Formula & Case & Theory & Remark & Infrared intensity (per cell, summed over both in-plane directions) [km/mol] \\
\hline
2×1 Si(001) surface (clean except at the reaction site) & band of the bend of GeH bonded to three Si (4 modes per cell) at the reacting site before the step H* + H* → H2(g) (at neighbouring atoms of two dimers in one row (Ge-H and Ge-H)), 2.4 nm² cell & PBEsol & not checked against measurements; rough, from few k-points & 1200 \\
α-cristobalite SiO$_2$(101) surface with 4.9 single silanol groups per nm² & band of the C-C stretch of CH bonded to two C (mixed with the skeletal bend at CH bonded to two C; bend of CH bonded to two C; the 4th highest in wavenumber of 4 such; one mode per cell) at the reacting site after the step O-H* + SiPh(OMe)3 → O-SiPh(OMe)2* + MeOH, 1.6 nm² cell & PBEsol & not checked against measurements; the product may have lower forms; rough, from few k-points & 0.3 \\